| Compound | Symmetry | Method | Result |
|---|---|---|---|
| MgMnPt2 | P4/mmm | r²SCAN | unscreened Drude plasma energy 5.35 eV; smallest principal Drude plasma energy ħω_p 4.76 eV; LSPR quality factor −ε′/ε″ (λ = 633 nm) 0.28; solar absorptance at zero transmittance 36 %; visible transmittance T_vis at a film thickness of 10 nm 28 %; hyperbolic bandwidth 0.00 eV |
| (NH4)2C4N12 | C2/m, #12 | r2SCAN+rVV10 | nearest-neighbour bond length d(H–N) 1.03 Å; dNN(N–N) 1.31 Å; nearest-neighbour bond length d(C–N) 1.34 Å |
| strontium bismuth platinum oxide Sr4BiPt4O11 | P-1, #2 | r²SCAN | bismuth electric field gradient (Vzz) -46.6 ×10²¹ V/m²; EFG asymmetry parameter η at the Bi site 0.47; absolute value of eQV_zz/h at the bismuth nucleus 476 MHz; highest nuclear quadrupole resonance frequency of bismuth 77.9 MHz |
| Sc4Bi3Se | Cmmm | r2SCAN+rVV10 | imaginary part of the dielectric constant due to interband transitions at 3 eV 13; imaginary part of the dielectric constant due to interband transitions at 5 eV 8.0 |
| scandium indium nitride Sc4InN3 | P63/mmc, #194 | r²SCAN | avg. Bader vol. (Sc) 9.8 Å^3; avg. Bader vol. (In) 30.7 Å^3; avg. Bader vol. (N) 14.5 Å^3 |
| vanadium platinum germanide V12PtGe3 | Pmmm, #47 | r²SCAN | dNN(V–V) 2.28 Å; nearest-neighbour bond length d(V–Ge) 2.62 Å; nearest-neighbour bond length d(V–Pt) 2.63 Å |
| Ag3PSe4 | Pmn21, #31 | r²SCAN | electron effective mass 0.20 m_0 |
| potassium indium fluoride KInF3 | C2/m, #12 | r²SCAN | formation enthalpy -2.74 eV atom⁻¹ |